DFT results

| Formula | Space group | Theory | Result |
|---|---|---|---|
| Ba2ScRhO6 | Fm-3m | DFT (r2SCAN) | atomic volume 13 Å^3/atom |
| BiGaO3 | Pmc21 | r2SCAN+SOC | SOC-corrected r2SCAN band gap 2.72 eV |